Simulation summary

| crystal | symmetry | theory | average Bader volume of La [Å³] | average Bader volume of Sc [Å³] | average Bader volume of Hf [Å³] | average Bader volume of Ir [Å³] |
|---|---|---|---|---|---|---|
| tetragonal Ir₂HfScLa | I4̄m2, No. 119 | r2SCAN meta-GGA | 22.9 | 11.1 | 16.0 | 30.6 |